Q: What does rev-vdW-DF2 give for Co(iPr-dad) adsorbed on Co/Si-terminated CoSi(100) precovered with 15.4 Si per nm² (1.56 nm² cell, iPr-dad: 1,4-diisopropyl-1,4-diazabutadiene) (remark: the surface itself rearranges; the layer rearranges into a higher form than its reference, and a lower one may exist; the layer is metastable)?
A: The shortest adsorbate-to-substrate Co–Si bond distance is 2.27 Å, the shortest Co(adsorbate)–Co(surface) bond length is 2.77 Å, the shortest adsorbate-to-substrate N–Si bond distance is 1.73 Å, the shortest adsorbate-to-substrate C–Si bond distance is 2.42 Å, the d_max(C-C) within the adsorbate is 1.53 Å and the longest C-N bond length in the adsorbate is 1.47 Å.

Task: estimate the rev-vdW-DF2 result for Co(acac)2 adsorbed on Si-terminated CoSi2(111) precovered with 2.7 N(CH3)2 per nm² (1.49 nm² cell, acac: acetylacetonate).
Answer: shortest adsorbate-to-substrate Co–Si bond distance 2.45 Å, shortest Co(adsorbate)–Co(surface) bond length 2.60 Å, shortest adsorbate-to-substrate O–Si bond distance 1.83 Å, d_max(C-C) within the adsorbate 1.51 Å, longest Co-O bond length in the adsorbate 2.07 Å and longest C-O bond length in the adsorbate 1.34 Å